DFT results

Task: estimate the DFT-PBEsol result for Ta8NbWC10 [P2/m].
Answer: DOS within ~0.4 eV of E_F 0.341 states/eV per atom and excess enthalpy over a mechanical mixture of R-3m Ta4NbC5 and R-3m Ta4WC5 -2.404 meV per atom